Computed values

Calculations on a (001) slab of TiNi4P2 in P42/mnm (film thickness 3.5 Å) with r²SCAN+rVV10 yield a density of states within about 0.2 eV of the Fermi level of 0.973 states/eV per atom.
Calculations on a (100) slab of TiBi2 in Fddd (film thickness 4.3 Å) with DFT-PBEsol (remark: doubtful) yield a density of states within about 0.2 eV of the Fermi level of 0.869 states/eV per atom.
Calculations on IrCuZnGa in I-4m2 with LDA+SOC yield a density of states within about 0.2 eV of the Fermi level of 0.330 states/eV per atom and a mean Fermi velocity of 6.666 10⁵ m/s.
With DFT-r2SCAN, we obtain for a (001) slab of ZrTiSn in P4/nmm (film thickness 7.7 Å) a density of states within about 0.2 eV of the Fermi level of 0.694 states/eV per atom.